Calculations on Au2Si2Sr (space group I4/mmm) with PBEsol yield a formation energy per atom of -0.56 eV/atom. With LDA, we obtain for SSeZr (space group P2_1/m) a formation energy per atom of -1.53 eV/atom. With PBEsol, we obtain for As2Si2TaW (space group P4mm) a formation energy per atom of -0.38 eV/atom. Calculations on Hf5Se (space group C2/m) with r2SCAN+D3(BJ)-ATM yield a formation energy per atom of -0.22 eV/atom. With PBEsol, we obtain for Zr4Si4Se3S (space group I4mm) a formation energy per atom of -1.21 eV/atom. Calculations on Al2AsB2Bi3 (space group C2) with HSE06 yield a formation energy per atom of 0.32 eV/atom. With HSE06, we obtain for V2W (space group I4/mmm) a formation energy per atom of -0.05 eV/atom. Calculations on Mg3Pt2Si2Zn (space group P3m1) with PET-OMat-S (machine-learned potential) yield a formation energy per atom of -0.56 eV/atom. Calculations on CHf3Zr3 (space group P1) with BEEF-vdW yield a formation energy per atom of -0.24 eV/atom. With RPA@PBEsol, we obtain for CrGa2 (space group P6/mmm) (remark: doubtful: it includes the strain energy of another functional's geometry) a formation energy per atom of 0.14 eV/atom. Calculations on Hf5Sn2Ti (space group I4/mmm) with PET-OMat-S (machine-learned potential) yield a formation energy per atom of -0.24 eV/atom. With SevenNet-0 (machine-learned potential), we obtain for HgMg5Se4Te2 (space group P3m1) a formation energy per atom of -0.95 eV/atom. With optB88-vdW, we obtain for CuCo5 (space group P-62m) a formation energy per atom of 0.06 eV/atom. With rev-vdW-DF2, we obtain for BaZrS3 (space group C2/m) a formation energy per atom of -2.02 eV/atom. Calculations on S4TiZr (space group Imma) with SCAN (remark: doubtful: it includes the strain energy of another functional's geometry) yield a formation energy per atom of -1.64 eV/atom. With PET-OMat-S (machine-learned potential), we obtain for FeGe3Se2Te2 (space group Cm) (remark: not the ground state) a formation energy per atom of -0.04 eV/atom.